amorphous Ta<sub>0.86</sub>Zn<sub>0.14</sub>O<sub>2.29</sub> was studied in r²SCAN (remark: a learned potential made the glass), where its static dielectric constant equals 19.3. Within r²SCAN, amorphous Hf45Ti24Y23Al8 oxide (remark: a learned potential made the glass) is found to have a static dielectric constant of 19.4. Within r²SCAN, amorphous Si<sub>0.61</sub>B<sub>0.26</sub>Mg<sub>0.13</sub>O<sub>1.74</sub> (remark: a learned potential made the glass) is found to have a static dielectric constant of 4.35. amorphous La<sub>0.5</sub>Hf<sub>0.2</sub>Y<sub>0.16</sub>Ta<sub>0.14</sub>O<sub>1.74</sub> was studied in r²SCAN (remark: a learned potential made the glass), where its static dielectric constant equals 22.5. Within r²SCAN, amorphous Si85Al15 oxynitride with 50% N (remark: a learned potential made the glass) is found to have a static dielectric constant of 6.50. amorphous Hf<sub>0.62</sub>Al<sub>0.32</sub>Nb<sub>0.06</sub>O<sub>1.87</sub> was studied in r²SCAN (remark: a learned potential made the glass), where its static dielectric constant equals 16.1. Within r²SCAN, amorphous Ge<sub>23</sub>Sb<sub>39</sub>Se<sub>38</sub> (remark: a learned potential made the glass) is found to have a static dielectric constant of 28.6. amorphous La<sub>0.64</sub>Si<sub>0.2</sub>Hf<sub>0.16</sub>O<sub>x</sub>N<sub>y</sub> (N/(N+O) = 0.31) was studied in r²SCAN (remark: a learned potential made the glass), where its static dielectric constant equals 23.5.